Computed values

crystal & system & functional & remark & In 3d chemical shift in binding energy, referenced to the average of all In sites in the defect-free film [eV] \\
\hline
amorphous InGaZnO4 & In atom (neighbours O at 2.05, 2.09, 2.12, 2.12 and 2.23 Å; nearest metal Zn at 2.97 Å), defect-free, quenched sample 3 & LAK ΔSCF on r²SCAN geometries & not checked against measurements; a learned potential made the glass & -0.04 \\